Simulation summary

compound	symmetry	system	method	remark	result
the reaction cyclo[CH2CHCHCHCHCH]* → C6H6* + H* on Ni(111)	-	-	RPBE//rev-vdW-DF2	not checked against measurements	ΔE of reaction with adsorbates at infinite separation -0.56 eV
the aqueous cleavage of the Si-H bond of SiH(SiH3)2-H (a cluster model of silicon) by OH⁻	-	4 further explicit waters, etchant at 1 mol/L, associative path	ωB97M-V/C-PCM//B3LYP-D4	this method missed its lab check	relative Gibbs energy of the pre-reactive complex (25 °C, separated reactants as zero) 37.4 kJ/mol; ΔG of TS1 for Si-O bond formation at 25 °C with respect to the separate reactants 41.9 kJ/mol; free energy of intermediate 1 (adduct) at 25 °C with respect to the separated reactants 35.1 kJ/mol; Gibbs free energy change ΔG on going from the separated reactants to the second TS (Si–H scission) at 25 °C 69.0 kJ/mol; ΔG of the second intermediate vs. separated reactants (bond broken, new group bound to the center, 25 °C) 58.4 kJ/mol; ΔG of the product complex vs. separated reactants (25 °C) -56.9 kJ/mol
OH-terminated amorphous SiO$_{2}$ (4.1 OH nm⁻²)	-	reaction O-[C3H9Si]* + MoOF4 → O-MoOF3* + [C3H9Si]F at a full inhibitor layer of (dimethylamino)trimethylsilane (bound by SiMe3(NMe2) + H* → SiC3H9* + C2H7N; 2.8 per nm²), 1.45 nm² supercell	rev-vdW-DF2//r2SCAN+rVV10	not checked against measurements; one patch of a glass that a learned potential made; the separated products may be too high; the slab has a lower form	reaction energy including product desorption, relative to the separated reactants 0.12 eV
surface reaction HCHO_ads → HCO_ads + H_ads on single-crystal Ru(10$\bar{1}$5)	-	-	rev-vdW-DF2	not checked against measurements	ΔE of reaction with adsorbates at infinite separation -0.52 eV
the aqueous conversion of [Co(NH2OH)(OH)(H2O)4]⁺ (octahedral, quartet, ligand bound by 1 amine N, protonated at O on N) to [Co(NH2OH)(OH)(H2O)3]⁺ (trigonal bipyramidal, quartet, ligand bound by 1 amine N, protonated at O on N)	-	balanced by liquid water; ligand, in any protonation state: hydroxylamine	LC-ωPBE-D3(BJ)/SMD//B3LYP-D4 with no outer waters	not checked against measurements	standard Gibbs free energy change at 25 °C 7.6 kJ/mol
wurtzite Al$_{0.67}$Sc$_{0.33}$N with Mg on 12.5% of the cation sites and compensating vacancies on 4.17% of the N sites	-	zero stress, one Al$_{26}$Sc$_{16}$Mg$_{6}$N$_{46}$ special quasirandom structure (SQS)	r2SCAN+rVV10	-	c-axis longitudinal speed of sound under open-circuit conditions 8.12 km/s
near-interfacial V_O in an amorphous SiO$_{2}$/InGaZnO$_{4}$ bilayer, both layers amorphous	-	3.1 Å into the amorphous InGaZnO4 from interface 2, total charge 0, reaction: the O vacancy + H2 → 2 H on its cations	hybrid DFT (HSE06)	one path at one site in one model; an end point may not be fully relaxed; more than one step, with one saddle converged; the path dips below its start; the reactants have a lower arrangement; not checked against measurements	E$_{a}$ (forward) 0.07 eV
B-Ta2O5	C2/c	Zr on Ta's site	DD-RSH-CAM	a charge may not be stable; this method missed its lab check on levels	luminescence band width at 300 K for capture of an electron by the defect with charge 0 0.82 eV
gas-phase reaction Zr(NMe2)3(OPh) → Zr(NMe2)3 + OPh	-	-	ωB97M(2)//PBE0-D3(BJ)	not checked against measurements	bond strength as the dissociation enthalpy at T = 298 K 430.0 kJ/mol
the reactant complex of the gas-phase abstraction TaBr5 + SiH3 → TaBr4 + SiH3Br	-	doublet	PW6B95-D3(BJ)//ωB97X-D3(BJ)	not checked against measurements; strong spin-orbit coupling is left out	H − H(separated reactants) at 298 K -24.8 kJ/mol
2% biaxially tensile-strained free-standing ML 2H-WS$_{2}$ containing one Nb_W defect	-	-	hybrid DFT (HSE06)	such values missed their lab check	(+/0) donor level above the valence band -0.26 eV; donor ionization energy (+/0) 2.13 eV; position of the +1/0 defect transition level relative to E$_{vac}$ -6.28 eV; acceptor ionization energy (0/-) 0.60 eV; (0/-) acceptor level below the conduction band 1.27 eV; position of the 0/-1 defect transition level relative to E$_{vac}$ -5.42 eV
HCHO* → CH$_{2}$* + O* on Ir(111) precovered with 13.6 F/nm²	-	surface cell area 1.03 nm²	r2SCAN+rVV10//rev-vdW-DF2	the same calculation in rev-vdW-DF2 missed its lab check on clean surfaces' barriers; the barrier may be too high, as the path starts above the reactants' lowest state; any barrier to entering the layer is left out	saddle-point energy with respect to the gaseous reactant -0.38 eV
IGZO (InGaZnO4)	P2/m, No. 10	technetium dopant on a gallium site, ordered cation sublattice, most stable configuration taken separately for each charge state	hybrid DFT (HSE06)	the supercell may bias an open shell's anisotropy; not checked against measurements	defect level E(+2/+1) − E$_{v}$, hydrostatic strain with ΔV/V₀ = -1.5% 2.044 eV; defect level E(+2/+1) − E$_{v}$, hydrostatic strain with ΔV/V₀ = +1.5% 2.120 eV; CTL (+2/+1) referenced to the valence band edge, -2% in-plane biaxial strain on (001) 2.196 eV; CTL (+2/+1) referenced to the valence band edge, +2% in-plane biaxial strain on (001) 1.994 eV; (+2/+1) charge transition level above the VBM at -1% strain under uniaxial stress along [100] 2.045 eV; (+2/+1) charge transition level above the VBM at +1% strain under uniaxial stress along [100] 2.121 eV
reaction of TiF$_{4}$ with SiH$_{2}$Cl$_{2}$ to form Ti(SiHCl$_{2}$)F$_{3}$ and HF in the gas phase	-	-	CCSD(T)//ωB97X-D3(BJ)	not checked against measurements; its basis overbinds saddles with such heavy atoms, so the barrier is probably too low	Δ‡H at 298 K (singlet PES, referenced to separated reactants) 218.3 kJ/mol
thermal ALD, film: TaSi$_{2}$, starting surface: TaSi$_{2}$(10$\bar{1}$2), Si-terminated, pulse sequence: TaBr$_{5}$, SiH$_{4}$	-	doses: 10 Pa for 2 s then 100 Pa for 10 s, with 5 s purges	a mean-field microkinetic model on rev-vdW-DF2 (worse than guessing on published processes)	this model missed its lab check; some by-products' volatility is assumed; saturation is unsure, as dense layers rebuild the surface; a dose's limit may be the assumed depth at some temperatures	lower limit of the ALD temperature window (scanned from 50 to 400 °C) 225 °C; T$_{max}$ of the ALD window (temperature scan from 50 to 400 °C) 400 °C
reaction Ni(tmeda)Cl2* → Ni(CH3N(CH2)CH2CH2N(CH3)CH3)Cl2* + H* on Al/Ni-terminated NiAl(110) precovered with 6.1 Cl per nm²	-	1.64 nm² cell, tmeda: tetramethylethylenediamine	rev-vdW-DF2	this method missed its lab check on clean surfaces' barriers; the search may have missed a lower arrangement of the layer; the barrier may be too low, as DFT didn't follow the whole path	intrinsic activation energy of the surface step, from the adsorbed reactant 1.25 eV; change in apparent activation energy relative to the clean surface, both measured from the gas phase -0.31 eV
monoclinic HfO$_{2}$($\bar{1}$11) hydroxylated to 2.3 bridged and 2.3 terminal OH groups/nm²	-	Hf atom (in C6H18HfN3; bonded to 3 N, and to 2 O of the surface) of the adsorbed product of the step O-H* + HfCp(NMe2)3 → O-Hf(NMe2)3* + CpH, adsorbed at an areal density of 0.76/nm²	PBEsol ΔSCF on r2SCAN+rVV10 geometries	not checked against measurements; the product may have lower forms; less sure for a transition metal in a compound	ΔE$_{B}$(Hf 4f7/2) vs. gas-phase CpHf[N(CH3)2]3 (Hf bonded to 3 N and 5 C) 0.13 eV
AlN	P6$_{3}$mc	periodically ordered alloy containing 1 In_Al per 8 Al lattice sites, wurtzite, charge-neutral Al$_{7}$InN$_{8}$ supercell, space group P3m1, (10$\bar{1}$0)[$\bar{1}$2$\bar{1}$0] shear, other stress components relaxed	DFT (r2SCAN)	-	separation of the aluminum–nitrogen neighbours most extended by the load when sheared to 0% strain 1.928 angstrom; separation of the aluminum–nitrogen neighbours most extended by the load when sheared to 1.4% strain 1.932 angstrom; separation of the aluminum–nitrogen neighbours most extended by the load when sheared to 3.5% strain 1.937 angstrom; separation of the aluminum–nitrogen neighbours most extended by the load when sheared to 7% strain 1.948 angstrom; separation of the aluminum–nitrogen neighbours most extended by the load when sheared to 10.5% strain 1.959 angstrom; separation of the aluminum–nitrogen neighbours most extended by the load when sheared to 14% strain 1.971 angstrom
a-In–Ga–Zn–O with cation ratio In:Ga:Zn = 1:3:2	-	In atom (neighbours O at 2.04, 2.10, 2.14, 2.15 and 2.23 Å; nearest metal Ga at 3.01 Å; 4.62 Å from the defect) at an O vacancy (charge +1; the missing O was bonded to 1 In and 2 Ga; nearest metals Ga at 1.8 Å, Ga at 1.8 Å, In at 2.5 Å, Ga at 3.0 Å and Zn at 3.2 Å)	HSE06 on r2SCAN geometries	a learned potential made the glass; this form is never the stable one in HSE06	s-orbital spin population in the atom's PAW sphere 0.001 electrons; spin-up minus spin-down p occupancy of the atom's PAW sphere 0.001 electrons; d contribution to the atomic spin moment inside the PAW sphere 0.001 electrons
amorphous Ga-Zn-O with Ga:Zn = 1:5	-	Zn atom (bonded to 4 O; 3.74 Å from the defect) at an O vacancy holding two H (charge 0; as two H on metals; the missing O was bonded to 4 Zn; nearest metals Zn at 1.7 Å, Zn at 1.8 Å, Zn at 2.8 Å, Zn at 2.9 Å and Zn at 3.7 Å)	DFT (r2SCAN)	not checked against measurements; a learned potential made the glass; with the core hole its sign may differ	initial-state chemical shift of the Zn 1s binding energy from its mean in the defect-free film -0.42 eV; Zn 1s binding energy shift in the initial-state approximation, relative to the same atom without the defect 0.10 eV
trigonal YOF	-	Ga substitutional on Y (GaY)	DD-RSH-CAM	this charge state isn't settled	nearest-neighbor Ga-O distance (charge state -2) 2.24 angstrom; Ga dopant offset from the lattice site at q = -2 0.12 angstrom
vacancy-compensated Gd-doped Hf$_{0.5}$Zr$_{0.5}$O$_{2}$ (monoclinic, P21/c) with 6.25% Gd on cation sites and 1.56% vacancies on O sites	-	ε$_{xx}$ = ε$_{yy}$ = +1% referred to the polar phase's (001) plane, this phase's own lowest-energy orientation, one SQS realization, Hf$_{15}$Zr$_{15}$Gd$_{2}$O$_{63}$	DFT (LDA)	not checked against measurements	ε$_{r}$^S (static, mean) 18.6; static ε^S$_{33}$ in the film frame, long axis along the normal and twofold axis in the plane 15.6; mean electronic dielectric constant 5.08; ε$_{min}$^S (static, smallest principal value) 15.4; middle eigenvalue of the static dielectric tensor at fixed strain 19.9; largest eigenvalue of the static dielectric tensor at fixed strain 20.6
a-In–Ga–Zn–O with cation ratio In:Ga:Zn = 4:1:1	-	O atom (bonded to 1 In, 1 Ga and 2 Zn at 1.93 to 2.13 Å), quenched, defect-free, sample ID 4	r2SCAN with semicore states	such values missed their lab check; a learned potential made the glass	C_Q (e²qQ/h) of ¹⁷O 2.30 MHz
fluorine substituting for oxygen in amorphous indium gallium zinc oxide (In:Ga:Zn = 2:3:1)	-	original local environment of the O site: 1 Ga at 1.91 Å, 2 Zn at 1.95 and 1.98 Å, 1 In at 2.20 Å	DFT (r2SCAN)	a learned potential made the glass; not checked against measurements; one site in one model; the ion has left its site, so it's more like an interstitial near a neutral vacancy; a lower form of another sort isn't counted	(+/-) transition level below the conduction band -0.40 eV